DFT results

Pa2Os3Al9 in Cmcm; r2SCAN; r2SCAN full-QHA average linear CTE at 300 K 8.1 ppm/K; absolute ratio of negative- to positive-Grüneisen mode contributions to thermal expansion at 300 K, calculated with r²SCAN 0.0 %
hexagonal ordered Hf2Te0.5Se0.5 in P-6m2; PBEsol; electrical resistivity of a square nanowire 8 nm wide at 300 K 58.7 μΩ-cm
CdSnF4 in Aem2; r2SCAN, an upper bound; energy gain from the polar distortion 45.1 meV/atom; polarisation reversal barrier 45.1 meV/atom
orthorhombic LuPt in Pnma; r2SCAN; spectral bandwidth of optical hyperbolicity 0.00 eV; metric chroma (C*) 5; CIE L* 73; a* (+ red, − green) 5; color coordinate b* -2; smallest principal value of ħω_p 3.48 eV
hexagonal ZrRuSi in P-62m, wavelength: 633, thickness: 10; r2SCAN; color coordinate b* 1; metric chroma (C*) 1; α_sol (flat surface) 45 %; daylight transmittance at a film thickness of 10 nm 17 %; spectral bandwidth of optical hyperbolicity 0.64 eV; 633 nm reflectivity contrast between light polarizations 6 points
cubic ordered Cs0.5K0.5MgF3 in Pm-3m; r2SCAN; calculated minimum vertical gap between the valence and conduction bands 8.04 eV
cubic Ac2ScAlO6 in Fm-3m; r2SCAN+rVV10 (remark: without LO-TO splitting); highest phonon wavenumber at q = 0 (without LO–TO splitting) 769 1/cm
TaWTe2 in P-6; r2SCAN, from the optical spectrum; plasma frequency of the conduction electrons 2.05 eV
hexagonal Tl3VO4 in P63; r2SCAN+rVV10; enthalpy of formation -1.69 eV atom⁻¹
tetragonal Ba2HgWO6 in I-42m; r2SCAN; CBM effective mass 0.59 mₑ
Na2HgSnS4 in I-42m; r2SCAN (remark: without LO-TO splitting); highest phonon wavenumber at q = 0 (without LO–TO splitting) 346 1/cm
tetragonal Cs2AgPbBr2Cl4 in I4/mmm; r2SCAN+rVV10; enthalpy of formation -1.51 eV atom⁻¹
rhombohedral Na2CuSbBr6 in R3; HSE06; calculated minimum vertical gap between the valence and conduction bands 3.36 eV
trigonal Sc2SCl2 in P-3m1; r2SCAN+rVV10; volume 20.6 A^3/atom
cubic Rb2NaScCl6 in Fm-3m; r2SCAN+rVV10; CBM effective mass 3.90 mₑ
orthorhombic Yb2TlPb2 in Cmmm; PBEsol, quasi-harmonic to first order; orientationally averaged linear TEC α at T = 300 K (GGA-PBEsol) 22.5 ppm/K; mode-averaged Grüneisen parameter at 300 K calculated with the PBEsol functional 1.91; (∂P/∂T)_V at 300 K from PBEsol 2.96 MPa/K